Computed values

Compound & Space group & System & Theory & Remark & Result \\
\hline
Fe₃Ni & #10 & +1% strain applied along the [100] axis & LDA (VWN) & - & density of states within about 0.2 eV of the Fermi level 1.177 states/eV per atom; mean Fermi velocity 2.504 10⁵ m/s; spin polarisation near the Fermi level -27.11 %; largest spin moment on one atom 2.395 μB \\
V₃Al & #123 & - & N12 & - & density of states within about 0.2 eV of the Fermi level 0.851 states/eV per atom; mean Fermi velocity 2.536 10⁵ m/s; shear modulus (Hill average) 57.29 GPa; Young's modulus (Hill average) 155.2 GPa; elastic constant C11 290.9 GPa; elastic constant C12 129.7 GPa \\
Fe₆PtPdNi₂ & #99 & -4.5% (001) biaxial strain & TM & - & density of states within about 0.2 eV of the Fermi level 0.666 states/eV per atom; spin polarisation near the Fermi level -48.73 %; largest spin moment on one atom 2.729 μB \\
Y₂Fe₂In & #65 & +1.6% (010) biaxial strain, out-of-plane dimension fixed & r²SCAN+rVV10 & - & density of states within about 0.2 eV of the Fermi level 0.802 states/eV per atom; energy relative to the unstrained cell 6.671 meV/atom; mean in-plane stress, positive in tension 3.146 GPa \\
UIrGa5 & P4/mmm & +1% uniaxial strain along [100] & r²SCAN+SOC & - & density of states within about 0.2 eV of the Fermi level 0.541 states/eV per atom \\
La2Pd4Al3Si & P-4m2 & - & OFR2 & doubtful & density of states within about 0.2 eV of the Fermi level 0.611 states/eV per atom \\
SrAl₆ & #123 & - & DFT-PBEsol & - & density of states within about 0.2 eV of the Fermi level 0.329 states/eV per atom \\
Sc₃CoAu₂ & #123 & - & TPSS & - & density of states within about 0.2 eV of the Fermi level 0.644 states/eV per atom; spin polarisation near the Fermi level 12.89 %; largest spin moment on one atom 1.036 μB \\
Cu₇Ag & #187 & - & WC & - & density of states within about 0.2 eV of the Fermi level 0.351 states/eV per atom \\
Ce2CuO4 & I4/mmm & - & optB88-vdW & - & density of states within about 0.2 eV of the Fermi level 1.282 states/eV per atom; spin polarisation near the Fermi level 85.74 %; largest spin moment on one atom 0.663 μB \\
Li7Au2 & P-31m & - & rMS-RPBEl & - & density of states within about 0.2 eV of the Fermi level 0.323 states/eV per atom \\
La2RhPt3Ge4 & P-4m2 & on the lattice of La2RhPt3Si4 & r²SCAN+rVV10 & doubtful & density of states within about 0.2 eV of the Fermi level 0.532 states/eV per atom \\
Pt₂NiCu₅ & #12 & - & DFT-PBEsol & - & density of states within about 0.2 eV of the Fermi level 0.521 states/eV per atom \\
Ti₃NbCu₂ & #123 & - & OFR2 & - & density of states within about 0.2 eV of the Fermi level 1.522 states/eV per atom \\
PdTe2 & P-3m1 & -1.5% biaxial strain in the (10-10) plane & DFT-PBEsol & - & density of states within about 0.2 eV of the Fermi level 0.500 states/eV per atom; mean Fermi velocity 6.491 10⁵ m/s; energy relative to the unstrained cell 2.773 meV/atom; mean in-plane stress, positive in tension -1.391 GPa \\
PdCo₃SiGe₃ & #8 & -1.6% (100) biaxial strain & r²SCAN+rVV10 & - & density of states within about 0.2 eV of the Fermi level 0.475 states/eV per atom; energy relative to the unstrained cell 4.590 meV/atom; mean in-plane stress, positive in tension -3.644 GPa \\
W₂Co₃PtNi₂ & #25 & +0.75% strain applied along the [001] axis & DFT-PBEsol & - & density of states within about 0.2 eV of the Fermi level 0.791 states/eV per atom; energy relative to the unstrained cell 0.495 meV/atom; uniaxial stress, positive in tension 1.817 GPa \\
AgAl₅ & #164 & - & DFT-PBEsol & - & density of states within about 0.2 eV of the Fermi level 0.401 states/eV per atom \\
CuSnZn₂O₄ & #44 & pressurized to 8 GPa & TASK & - & density of states within about 0.2 eV of the Fermi level 0.384 states/eV per atom \\
HfNbS3Te & P3m1 & -0.75% uniaxial strain along [1-100] & MS-B86bl & doubtful & density of states within about 0.2 eV of the Fermi level 0.537 states/eV per atom \\
SrNiCuSi & #160 & - & DFT-HSE06 & - & density of states within about 0.2 eV of the Fermi level 0.335 states/eV per atom; mean Fermi velocity 7.576 10⁵ m/s \\
LiMgLa₂Ru₂Si₄ & #21 & - & DFT-HSE06 & - & density of states within about 0.2 eV of the Fermi level 0.534 states/eV per atom \\
Ba₃Au₂P₄ & #12 & - & DFT-HSE06 & doubtful & density of states within about 0.2 eV of the Fermi level 0.301 states/eV per atom \\
PbZnSe2 & P4/mmm & - & DFT-HSE06 & - & density of states within about 0.2 eV of the Fermi level 0.147 states/eV per atom \\